SnNi4Zr (space group F-43m) by HSE06 => wavenumber of the lowest-lying optical phonon at the Brillouin zone centre (negative if imaginary) -102.8 cm^-1
VTiTaN3 (space group P3) by PET-OMat-S (machine-learned potential) => wavenumber of the lowest-lying optical phonon at the Brillouin zone centre (negative if imaginary) 156.7 cm^-1
chalcopyrite MgGeSb2, at 1.5 gigapascals by r2SCAN => wavenumber of the lowest-lying optical phonon at the Brillouin zone centre (negative if imaginary) 44.49 cm^-1
NbB4 (space group Immm) by PBEsol => wavenumber of the lowest-lying optical phonon at the Brillouin zone centre (negative if imaginary) 330.2 cm^-1
IrTi (space group Cmmm), +1.5% biaxial strain parallel to (001) by r2SCAN => wavenumber of the lowest-lying optical phonon at the Brillouin zone centre (negative if imaginary) 97.33 cm^-1
HfSSe (space group P3m1) by PET-OMAD-S+D3(BJ) (machine-learned potential) => wavenumber of the lowest-lying optical phonon at the Brillouin zone centre (negative if imaginary) 21.29 cm^-1
CaSF (space group C2/m), on the lattice of BaSF by LDA => wavenumber of the lowest-lying optical phonon at the Brillouin zone centre (negative if imaginary) -60.29 cm^-1
NiFeCo2Zr2 (space group C2/m) by HSE06 (remark: doubtful) => wavenumber of the lowest-lying optical phonon at the Brillouin zone centre (negative if imaginary) 98.30 cm^-1